Calculated properties

Ti3P (I-4), (150)-oriented surface
functional: r²SCAN
vacuum work function: 3.59 eV

Zr3P (Pnma), (021)-oriented surface
functional: r²SCAN
vacuum work function: 3.49 eV

Er2RuIr (Fm-3m), (110)-oriented surface
functional: r²SCAN
vacuum work function: 3.81 eV

Hf3P (Cmcm), (010)-oriented surface
functional: r²SCAN
vacuum work function: 4.02 eV